First-principles data

| Crystal | Symmetry | Functional | Mean electron mass [m_e] |
|---|---|---|---|
| cubic PbF₃ | Fm3̄m, no. 225 | PBEsol | 0.42 |
| Mg2Hg4Se5S | P1 | r2SCAN | 0.06 |
| Al4S4TeSe | Cm | rev-vdW-DF2 | 0.60 |
| CdZn3Te4 | Pmm2 | PBEsol | 0.08 |